{"compound": "PbCdS2", "space_group": "R-3m", "method": "TM", "formation enthalpy [eV per atom]": -0.60}
{"compound": "rhombohedral NaSr2TlCl6", "space_group": "No. 146", "method": "GGA-PBEsol", "formation enthalpy [eV per atom]": -2.07}
{"compound": "tetragonal SrAgPd2Ga", "space_group": "No. 119", "method": "r²SCAN+rVV10", "formation enthalpy [eV per atom]": -0.45}
{"compound": "tetragonal Au3AsSe4", "space_group": "No. 121", "method": "GGA-PBEsol", "formation enthalpy [eV per atom]": 0.10}
{"compound": "rhombohedral GaAl4P4Sb", "space_group": "No. 160", "method": "PET-OMat-S (machine-learned potential)", "formation enthalpy [eV per atom]": -0.44}
{"compound": "tetragonal Ti2V2NiZn", "space_group": "No. 119", "method": "SevenNet-l3i5 (machine-learned potential)", "remark": "doubtful: it relaxed to a cell whose proportions differ from the given one's by over 8%", "formation enthalpy [eV per atom]": -0.16}
{"compound": "cubic Au2In", "space_group": "No. 227", "method": "DFT-LDA", "formation enthalpy [eV per atom]": -0.05}
{"compound": "tetragonal W2Nb2Si7Ge", "space_group": "No. 107", "method": "MS-PBEl", "formation enthalpy [eV per atom]": -0.32}
{"compound": "tetragonal Nb3ZrTi2N6", "space_group": "No. 123", "method": "PET-OMat-S (machine-learned potential)", "formation enthalpy [eV per atom]": -1.33}
{"compound": "tetragonal Ag4H3F", "space_group": "No. 139", "method": "HSE06 hybrid DFT", "formation enthalpy [eV per atom]": -0.01}
{"compound": "trigonal Zr2NbVN4", "space_group": "No. 156", "method": "HSE06 hybrid DFT", "remark": "doubtful: it includes the strain energy of another functional's geometry", "formation enthalpy [eV per atom]": -1.38}
{"compound": "Rb2ICl", "space_group": "Amm2", "method": "r²SCAN+rVV10", "formation enthalpy [eV per atom]": -2.05}
{"compound": "cubic MgSc2Ir", "space_group": "No. 225", "method": "RPA@r²SCAN", "formation enthalpy [eV per atom]": -0.56}
{"compound": "orthorhombic PbLaKSeTe2", "space_group": "No. 63", "method": "GGA-PBEsol", "formation enthalpy [eV per atom]": -1.01}
{"compound": "Cs2NaRhI4Br2", "space_group": "C2/m", "method": "MACE-MPA-0+D3(BJ) (machine-learned potential)", "formation enthalpy [eV per atom]": -1.35}
{"compound": "Pd5Pt", "space_group": "P4/mmm", "method": "HSE06 hybrid DFT", "formation enthalpy [eV per atom]": -0.01}
{"compound": "orthorhombic SeO2", "space_group": "No. 41", "method": "PBEsol+D3(BJ)", "formation enthalpy [eV per atom]": -0.60, "experimental value": "SeO2 (P42/mbc): formation enthalpy -0.795 eV/atom (298 K)"}
{"compound": "HfTaNi6", "space_group": "P-6m2", "method": "r2SCAN meta-GGA", "formation enthalpy [eV per atom]": -0.41}
{"compound": "tetragonal MoIrGeSi", "space_group": "No. 99", "method": "r²SCAN+SOC", "formation enthalpy [eV per atom]": -0.08}
{"compound": "orthorhombic Nb6CuAg3", "space_group": "No. 38", "method": "r2SCAN meta-GGA", "formation enthalpy [eV per atom]": 0.11}
{"compound": "orthorhombic V5Ni", "space_group": "No. 65", "method": "SevenNet-0 (machine-learned potential)", "formation enthalpy [eV per atom]": -0.08}
{"compound": "tetragonal CuBO2", "space_group": "No. 122", "method": "DFT-LDA", "formation enthalpy [eV per atom]": -1.72}
{"compound": "hexagonal MoB2", "space_group": "No. 194", "method": "rSCAN", "remark": "doubtful: it includes the strain energy of another functional's geometry", "formation enthalpy [eV per atom]": -0.45, "experimental value": "MoB2 (hexagonal, P6/mmm): formation enthalpy -96.3 kJ/mol (298 K)"}
{"compound": "orthorhombic VH", "space_group": "No. 66", "method": "PET-MAD-S 1.6 (machine-learned potential)", "formation enthalpy [eV per atom]": -0.19}
{"compound": "rhombohedral Zn2Sc3InO8", "space_group": "No. 166", "method": "r2SCAN meta-GGA", "formation enthalpy [eV per atom]": -2.82}
{"compound": "orthorhombic V2W2C3", "space_group": "No. 44", "method": "MS1", "remark": "doubtful: it includes the strain energy of another functional's geometry", "formation enthalpy [eV per atom]": -0.13}
{"compound": "orthorhombic Cs2AuCl", "space_group": "No. 63", "method": "PET-MAD-S 1.6 (machine-learned potential)", "formation enthalpy [eV per atom]": -1.29}
{"compound": "Cu2ZnIn2S5", "space_group": "Cm", "method": "HSE06 hybrid DFT", "formation enthalpy [eV per atom]": -0.70}
{"compound": "monoclinic Ba2CuAg3O4", "space_group": "No. 12", "method": "r2SCAN meta-GGA", "formation enthalpy [eV per atom]": -1.34}
{"compound": "orthorhombic Pb7C3", "space_group": "No. 44", "method": "PET-OMat-S (machine-learned potential)", "formation enthalpy [eV per atom]": 0.97}
{"compound": "cubic Ca2FeH6", "space_group": "No. 225", "method": "GGA-PBEsol", "formation enthalpy [eV per atom]": -0.62}
{"compound": "orthorhombic MoSi2C3", "space_group": "No. 44", "method": "RPA@r²SCAN", "formation enthalpy [eV per atom]": 0.26}